DFT results

V$_3$RuS$_6$ [No. 182]
functional: r2SCAN meta-GGA
states at the Fermi level: 0.23 per eV per atom

LaMgPd2Ge2 [P-3m1]
functional: r2SCAN meta-GGA
states at the Fermi level: 0.50 per eV per atom

GaEr [No. 63]
functional: r2SCAN meta-GGA
states at the Fermi level: 0.54 per eV per atom

CaGaSn [P3m1]
functional: r2SCAN meta-GGA
states at the Fermi level: 0.34 per eV per atom